DFT (PBEsol) run on tin monoxide, 2D slab, uniaxially strained by -1.5% along a shortest lattice vector finished: CBM depth below vacuum = 2.6 eV